Calculated properties

r²SCAN shifted to the HSE06 gap gives HO5PbVZn (Pnma, orthorhombic) a n_∞ of 2.15, a high-frequency dielectric constant of 4.61, a real refractive index (589 nm) of 2.22, a Δn (long-wavelength limit) of 0.041, an optical anisotropy Δn (589 nm) of 0.053 and a reciprocal dispersive power of 22. Measurements on HO5PbVZn (Pnma) find a size of the birefringence of 0.165 (descloizite).